Simulation summary

At the r²SCAN level, ilmenite-type ZnSnO3 in R-3 shows an elastic shear modulus of 48 GPa and a Young's modulus of 131 GPa.

According to r²SCAN+rVV10, KSr3Cu3Si5 in P3m1, #156 has a B_0 of 54 GPa.

At the r²SCAN level, a BaCa6O(PO4)4(11-20) slab in R-3m, #166 shows a surface energy per unit area of 0.87 J/m2.

At the r²SCAN level, MnU4N8 in P-1 shows a magnetic moment of 0.54 μ_B/atom.